Calculated properties

| crystal | symmetry | functional | excess enthalpy over a mechanical mixture of P-4m2 CdCl2 and P-4m2 CdBr2 [meV per atom] | hole effective mass (harmonic mean over directions) [m_e] |
|---|---|---|---|---|
| Cd2Br3Cl | Fmm2 | PBE+D3(BJ) | 1.465 | 0.950 |